Calculated properties

At the HSE06 on r2SCAN geometries level, an O atom (bonded to 3 In and 1 Ga; 3.95 Å from the defect) at an O vacancy (charge +2; the missing O was bonded to 3 In; nearest metals In at 2.7 Å, In at 2.7 Å, Ga at 2.8 Å, In at 2.9 Å and In at 3.2 Å) in amorphous oxide of In and Ga in the atomic ratio 1:1 (remark: such values missed their lab check; a learned potential made the glass; the sign means little, as η is near 1) shows a C_Q (e²qQ/h) of ¹⁷O of 1.76 MHz.

At the DFT-r2SCAN level, a suspended 0.87 nm diameter [2-1-10]-oriented nanowire of palladium silicide [P-62m] (27 atoms per repeat, as Pd18Si9) (remark: partly reconstructed from the ideal cut) shows a DOS at E_F of 0.267 states/(eV atom).

According to DFT-HSE06, an oxygen–oxygen defect pair (O_N–O_N) in 2H-aluminum nitride (charge +1, spin 1/2, about Cs symmetry, nucleus: O with 4 Al at 1.87 to 2.00 Å, part of the defect, 2.0 Å from the atom with the most spin, mean of 2 alike) (remark: this charge is never the stable one) has an integrated p spin density inside the atomic PAW sphere of 0.043 electrons.

According to optB88-vdW on rev-vdW-DF2 geometries, an ordered monolayer of the alkyne C8H6 (R-C≡CH → RCC* + ½ H2, R = phenyl) on pristine Co(0001) (3.17 molecules per nm², 1 per cell) (remark: this kind of calculation missed its lab check; such changes were mostly too negative; noisy by about 0.05 eV) has a change in work function after coating (Δφ) of -1.17 eV.

At the HSE06 (partly with r2SCAN force constants) + T-matrix and Boltzmann transport level, a manganese-on-zinc substitution in wurtzite zinc oxide (neutral, 5 unpaired electrons, 1e20 defects/cm³) (remark: the same calculation in r2SCAN missed its lab check; leaves out scattering by the defect's spin or reorientation) shows a mean phonon-defect scattering rate τ⁻¹ at a frequency of 1.5 THz of 0.22 ns⁻¹, a mean phonon-defect scattering rate τ⁻¹ at a frequency of 2 THz of 0.65 ns⁻¹, a mean phonon-defect scattering rate τ⁻¹ at a frequency of 3 THz of 6.3 ns⁻¹ and a mean phonon-defect scattering rate τ⁻¹ at a frequency of 4 THz of 3.3 ns⁻¹.

According to RPBE, an isolated Hf adatom at a close-packed step edge of Ir(100) (remark: the same calculation in r2SCAN+rVV10 missed its lab check on barriers) has an energy barrier for adatom hops across the upper terrace of 1.134 eV, a diffusion barrier for hopping along the lower step edge of 0.690 eV, a descent saddle-point energy for the hop mechanism, relative to the upper-edge adsorption site of 1.786 eV, an Ehrlich–Schwoebel barrier for hopping (step-descent saddle energy minus terrace saddle energy) of 0.805 eV, a descent saddle-point energy for the exchange mechanism, relative to the upper-edge adsorption site of 1.416 eV and an Ehrlich–Schwöbel barrier via atomic exchange (saddle-point energy at the step minus that on the terrace) of 0.435 eV.

According to r2SCAN with half a core hole, the mean spectrum of 8 random O atoms in In-Ga-Zn oxide (amorphous, 1:4:1 metal atomic ratio) (defect-free, quenched sample 7, 1 eV broadening, energy scale calibrated to ZnO's measured peak) (remark: not checked against measurements; a learned potential made the glass) has a σ_peak (O K-edge absorption, 1st of 2 peaks) of 0.95 Mb and a X-ray absorption cross-section σ at the 2nd of 2 O K-edge peaks of 0.98 Mb.

According to DFT-r2SCAN, a Zn atom (bonded to 5 O; 3.06 Å from the defect) at an O vacancy with one H 2.9 Å away (charge -1; as H on metal; the missing O was bonded to 1 In, 1 Ga and 2 Zn; the metals nearest to the vacant site are Ga at 1.7 Å, In at 1.9 Å, Zn at 2.2 Å, Zn at 2.3 Å and In at 3.6 Å) in In-Ga-Zn oxide (amorphous, 3:2:1 metal atomic ratio) (remark: not checked against measurements; a learned potential made the glass; it may ionize in a larger cell; metals trap two of the electrons, and in HSE06 such forms are almost never as stable as charge +1; without the cell's charged background, about 0.2 eV higher per unit of positive charge; with the core hole its sign may differ) has an initial-state zinc 1s core-electron binding energy minus its mean value in the film without defects of -0.15 eV and a Zn 1s binding energy shift in the initial-state approximation, relative to the same atom without the defect of 0.07 eV.

At the G₀W₀@r2SCAN + r2SCAN relaxation energies level, a niobium-on-zirconium substitution in zircon-type ZrSiO4 (remark: less sure for a partly filled d or f shell; the host's gap may be too narrow; not converged with the cell's size; not checked against measurements) shows a (0/+1) level relative to the valence band maximum of 4.08 eV.

At the DFT-r2SCAN level, a Zn atom (neighbours O at 1.97, 1.99 and 2.06 Å; H at 1.63 Å; nearest metal Zn at 2.81 Å; 1.63 Å from the defect) at interstitial H (charge -1; as H on metal; nearest metals Zn at 1.6 Å, Zn at 1.7 Å, Zn at 2.8 Å, Zn at 2.8 Å and Ga at 3.0 Å) in amorphous In-Ga-Zn oxide (In:Ga:Zn = 2:1:3) (remark: not checked against measurements; a learned potential made the glass; usually not the lowest form at this charge; without the cell's charged background, about 0.2 eV higher per unit of positive charge; with the core hole its sign may differ) shows an initial-state zinc 1s core-electron binding energy minus its mean value in the film without defects of 0.47 eV and a Zn 1s binding energy shift in the initial-state approximation, relative to the same atom without the defect of 0.25 eV.

At the DFT-HSE06 level, interstitial O in galena (PbS) [Fm-3m] (remark: a further charge may be stable; a lower state may be missing; this method missed its lab check) shows a highest thermodynamically stable charge state of 0.00 e and a lowest value of q among the stable charge states of -2 e.

According to optB86b-vdW on r2SCAN geometries, hafnium diffusion via vacancies in ruthenium monosilicide [Pm-3m] (on Ru's site, paired with a vacancy of Ru, rich limits set by the pure elements or spontaneous vacancies, ignoring other compounds) (remark: the same calculation in r2SCAN missed its lab check; may not be converged with the cell's size; an upper bound; diffusion in real samples may be far faster) has an activation energy of diffusion with equilibrium vacancies, Ru-rich of 4.33 eV and an activation energy of diffusion with equilibrium vacancies, Si-rich of 3.73 eV.